Calculated properties

With GGA-PBEsol, we obtain for Cu diffusion along the Σ3 (111)[1-10] symmetric tilt grain boundary in fcc Rh (remark: the same calculation in r2SCAN missed its lab check) a segregation energy, E_seg, with respect to the most stable bulk site in Rh (negative for attraction) of -0.11 eV.
Calculations on Hf diffusion along the Rh(111)/O-terminated α-quartz SiO2(0001) coincidence interface (periodic interface cell with 13:4 surface cells, 13.9° between the lattices, SiO2 strain -1.5% × -1.5%) with GGA-PBEsol (remark: the same calculation in r2SCAN missed its lab check; an idealized interface; metastable, as the host can rebuild around the defect) yield a segregation energy, E_seg, with respect to the most stable bulk site in Rh (negative for attraction) of -2.41 eV.
With GGA-PBEsol, we obtain for tantalum diffusion along the coincidence-site-lattice interface between rhodium (111) and nitrogen-terminated TiN(111) (periodic interface cell with 16:13 surface cells, 13.9° between the lattices, TiN strain -0.4% × -0.4%) (remark: the same calculation in r2SCAN missed its lab check; an idealized interface) a segregation energy, E_seg, with respect to the most stable bulk site in Rh (negative for attraction) of -1.19 eV.